Crystal; Case; Theory; Remark; Result
amorphous InGaZnO4 generated with a cooling rate of 270 K/ps; "Zn atom (bonded to 4 O; 3.59 Å from the defect) at an O vacancy holding two H (charge +2; as one H on metal and a hydroxyl; the missing O was bonded to 2 In and 1 Ga; nearest metals Ga at 1.8 Å, In at 2.4 Å, Zn at 2.9 Å, In at 3.0 Å and In at 3.7 Å)"; DFT-r2SCAN; "such values missed their lab check; a learned potential made the glass"; "quadrupole coupling C_Q of ⁶⁷Zn 23.6 MHz; field-gradient asymmetry η 0.46"
a-In-Zn-O (cation ratio In:Zn = 1:3); "Zn atom (bonded to 4 O; 2.72 Å from the defect) at an O vacancy (charge 0; the missing O was bonded to 2 In and 2 Zn; nearest metals Zn at 1.6 Å, In at 2.0 Å, Zn at 2.2 Å, In at 2.6 Å and Zn at 2.7 Å)"; HSE06 on r²SCAN geometries; "such values missed their lab check; a learned potential made the glass; it may ionize in a larger cell"; quadrupole coupling C_Q of ⁶⁷Zn -23.4 MHz
amorphous In-Ga-Zn-O (In:Ga:Zn = 1:1:2); "Zn atom (bonded to 4 O; 3.44 Å from the defect) at an O vacancy (charge +2; the missing O was bonded to 1 In and 3 Zn; nearest metals In at 2.1 Å, Zn at 2.3 Å, Zn at 2.5 Å, Zn at 2.8 Å and Ga at 3.4 Å)"; DFT-r2SCAN; "such values missed their lab check; a learned potential made the glass"; "quadrupole coupling C_Q of ⁶⁷Zn 10.2 MHz; field-gradient asymmetry η 0.63"
amorphous In-Ga-Zn-O (In:Ga:Zn = 5:1:6); Zn atom (bonded to 4 O at 1.88 to 2.04 Å), defect-free, melt-quenched sample 1; LAK on r²SCAN geometries; "such values missed their lab check; a learned potential made the glass; the sign means little, as η is near 1"; quadrupole coupling C_Q of ⁶⁷Zn -20.1 MHz
amorphous In-Ga-Zn oxide (In:Ga:Zn = 4:1:1); "Zn atom (bonded to 4 O; 3.50 Å from the defect) at interstitial H (charge -1; as a hydroxyl; nearest metals Ga at 2.5 Å, Zn at 2.7 Å, In at 2.7 Å, Zn at 3.1 Å and In at 3.2 Å)"; HSE06 on r²SCAN geometries; "such values missed their lab check; a learned potential made the glass; it may ionize in a larger cell; metals trap two of the electrons, and in HSE06 such forms are almost never as stable as charge +1"; quadrupole coupling C_Q of ⁶⁷Zn 34.3 MHz